First-principles data

rhombohedral AlInSb₂ [R3m], temperature: 300 / r²SCAN+rVV10 / highest principal lattice thermal conductivity (LTC) at 300 K from an r2SCAN phonon BTE calculation 18.05 W/m·K / κL (avg., isotopically pure, 300 K, r2SCAN-BTE) 16.59 W/m·K / r2SCAN+rVV10 four-phonon scattering fraction for heat-carrying modes at 300 K 19 % / κ-weighted median phonon MFP (r2SCAN, BTE, 300 K) 128.5 nm / κ_lat along the a axis at 300 K from the phonon Boltzmann equation in r2SCAN 18.05 W/m·K / phonon thermal conductivity along b at 300 K from r²SCAN Boltzmann transport calculations 18.05 W/m·K
orthorhombic HfBaTe₃ [Pnma] / r²SCAN+rVV10 / crystal density 6.83 g/cm3 / energy relative to competing phases 47 meV/atom / cohesion energy 4.67 eV/atom
Co5Pt4 [Fm-3m] / r²SCAN / formation energy 0.0 eV/atom
orthorhombic VO [Pmmn], temperature: 300 / Boltzmann equation in the hybrid HSE06 / phonon ⟨Γ/ω⟩ at 300 K (HSE06, BTE) 0.61 % / ratio of coherences' conductivity κC to total lattice thermal conductivity at 300 K (Boltzmann equation, HSE06) 0.20 %
K3V5O14 [P-1], temperature: 300 / Boltzmann equation in r²SCAN+rVV10 / isotropically averaged lattice contribution to the thermal conductivity at 300 K (vdW-corrected r2SCAN) 0.75 W/m·K / r2SCAN BTE phonon thermal conductivity κph in the direction of poorest heat conduction at 300 K 0.60 W/m·K / κL,max/κL,min at 300 K (r2SCAN, BTE) 1.44 / average phonon linewidth-to-frequency ratio at 300 K from the Boltzmann transport equation with r2SCAN 4.19 % / off-diagonal fraction κOD/κL at 300 K (BTE, r2SCAN) 34.20 %
monoclinic Mg₂Ge₅N₈ [P2₁/m] / r²SCAN / bulk modulus 152 GPa
Mn4Sb2S7 [P-1] / HSE / calculated E_gap 1.5 eV
monoclinic CsWO₂F₅ [C2] / the Bethe-Salpeter equation for an X-ray absorption spectrum (on r²SCAN's bands) / BSE-calculated cross-section σ at the first peak of the oxygen K-edge NEXAFS spectrum 5.98 Mb
orthorhombic BiMg₂CsSe [Cmcm] / r²SCAN+rVV10 / formation energy -1.0 eV/atom
triclinic In₅CuK₄Se₁₀ [P1̄] / r²SCAN+rVV10 / bulk modulus 23 GPa
orthorhombic Sn₃GeO₈ [Immm] / r²SCAN / crystal density 6.75 g/cm3 / energy relative to competing phases 34 meV/atom / cohesion energy 4.81 eV/atom
chalcopyrite CdGeAs₂ / HSE / net magnetization 0.0 Bohr magnetons per atom
rhombohedral ThGd₂CaAs₄ [R3̄m] / r²SCAN+rVV10 / average volume per atom 26 Å^3/atom
Zn2FeF6 [C2/m] / r²SCAN+U / formation energy -2.5 eV/atom
monoclinic Ge₃SiS₈ [C2] / r²SCAN+rVV10 / calculated min. direct gap 1.90 eV
TbB3O6 [Ibam] / r²SCAN / fully quasi-harmonic mean linear thermal expansivity at T = 300 K computed with r2SCAN 3.9 ×10⁻⁶ K⁻¹ / degree of cancellation of the positive thermal expansivity contribution by negative-γ phonon modes at T = 300 K (r2SCAN meta-GGA) 15 % / r²SCAN coefficient of thermal expansion along the direction of lowest expansion at 300 K -3.5 ×10⁻⁶ K⁻¹ / maximum coefficient of linear thermal expansion in any direction at 300 K (r2SCAN) 12.4 ×10⁻⁶ K⁻¹ / thermal expansion coefficient along the axis of lowest expansion at 300 K calculated with r2SCAN -3.5 ×10⁻⁶ K⁻¹
triclinic Mo₂LiO₆ [P1̄] / r²SCAN+U / crystal density 4.86 g/cm3 / energy relative to competing phases 51 meV/atom
monoclinic Ta₃HfCu₃O₁₁ [C2/c] / r²SCAN+U / calculated min. direct gap 2.10 eV
rhombohedral MoB₂ [R3̄m], spin-orbit: if heavy / isotropic Eliashberg theory in r²SCAN / superconducting critical temperature Tc (isotropic Migdal–Eliashberg, r2SCAN, with any spin–orbit coupling correction) 6.2 K
RuB [I41md] / r²SCAN / formation energy -0.3 eV/atom
WSi2 [C222], temperature: 600, bands: hse06, doping: 20 / Boltzmann transport with scattering in proportion to the density of states (r²SCAN's bands fitted to HSE06's, with spin-orbit coupling) / Seebeck coefficient at 600 K and an electron concentration of 10²⁰ cm⁻³ with a scattering rate proportional to the density of states -40 μV/K / thermoelectric power for 10²⁰ holes/cm³ at 600 K in the DOS scattering model -14 μV/K
tetragonal Cu₂KSbSe₄ [I4̄2m] / HSE / net magnetization 0.0 Bohr magnetons per atom
tetragonal ZnCdGe₂As₄(100) surface [I4̄] / r²SCAN+rVV10 / E_surf 0.8 J/m^2
CsHgGaTe3 [C2/c], (001) surface / r²SCAN / E_surf 0.1 J/m^2